Calculated properties

| Compound | Space group | System | Method | Remark | Result |
|---|---|---|---|---|---|
| triclinic SrCa7Ni4 | P1 | +3% biaxial strain parallel to (100) | MACE-MPA-0 (machine-learned potential) | - | volume 31.0 Å³ per atom |
| rhombohedral Sc3Ag3VSe8 | R-3m | - | HSE06 | doubtful | volume 22.8 Å³ per atom |
| hexagonal Ta3GaC2 | P6_3/mmc | - | PET-OMAD-S (machine-learned potential) | - | G_VRH 111.9 GPa; polycrystalline Young's modulus (Hill) 285.6 GPa; C11 335.6 GPa; C12 120.7 GPa; C13 171.1 GPa; C33 319.1 GPa |
| tetragonal ZrNi2In5 | I4/mmm | - | AM05 | - | volume 18.3 Å³ per atom |
| orthorhombic carbon ditelluride | Pbcn | (001) in-plane biaxial strain of +2.4%, no out-of-plane cell relaxation | DD-PBE0 | - | theoretical smallest valence-to-conduction band gap at the same k-point 2.128 eV |
| hexagonal MnWC2 | P6_3/mmc | - | r2SCAN | doubtful: a missing or small moment may come from starting with too little spin, or none | volume 9.3 Å³ per atom |
| monoclinic Hf2TiSiO8 | P2/m | - | HSE06 | - | theoretical E_gap 3.73 eV |
| trigonal Zr2Pt2Se7Te | P3m1 | under +2.4% shear between [1-100] and [11-20] | r2SCAN+D3(BJ) | - | theoretical E_gap 0.00 eV |
| orthorhombic gallium vanadate | Cmcm | uniaxial strain ε = +0.75% along [100] | DD-RSH-CAM | - | theoretical smallest valence-to-conduction band gap at the same k-point 6.526 eV |
| tetragonal Ba3In2O5Se | P4/mmm | - | SevenNet-0 (machine-learned potential) | - | ΔHf -2.08 eV/atom |
| hexagonal Ag2Si3 | P6_3/mmc | - | LDA | - | density of states N(E) averaged over approximately EF ± 0.2 eV 0.358 states/eV per atom |
| rhombohedral InPbSb | R3m | fixed InSnSb cell | SOGGA | - | density of states N(E) averaged over approximately EF ± 0.2 eV 0.464 states/eV per atom |
| tetragonal CsK2MnO4 | I-42m | - | r2SCAN | doubtful | orientationally averaged effective hole mass (harmonic average) 3.116 m0 |
| orthorhombic K2CuAgHf2Se6 | Amm2 | fixed K2CuAgHf2S6 cell | HSE06 | - | theoretical smallest valence-to-conduction band gap at the same k-point 0.912 eV; median optical transition energy 5.248 eV |
| cubic Ta3Ag | Pm-3n | - | LDA (VWN) | - | density of states N(E) averaged over approximately EF ± 0.2 eV 1.416 states/eV per atom |
| orthorhombic Pd2PtNi5 | Cmmm | - | PBEsol | - | density of states N(E) averaged over approximately EF ± 0.2 eV 1.602 states/eV per atom; spin polarization ratio near the Fermi energy -71.35 %; largest local spin magnetic moment μ_spin 0.794 Bohr magnetons |